DFT results

formula, symmetry, functional, formation enthalpy [eV/atom]
monoclinic MgAg2SiSe3S, #7, r²SCAN, -0.7
tetragonal CoMn2O4 (cobalt manganese oxide), #141, r2SCAN+U, -1.8